Computed values

ωB97X-D3(BJ) run on gaseous SnBrI⁻, doublet, anion of: bromoiodotin finished: d(Sn–Br) = 2.621 Å, d(Sn–I) = 2.801 Å, bromine–tin–iodine angle = 97 deg